InI in Cmcm / rev-vdW-DF2 / magnetic moment: 0.00 μB/atom
TiGeO<sub>4</sub> in P2/c, no. 13 / DFT (r2SCAN) / magnetic moment: 0.00 μB/atom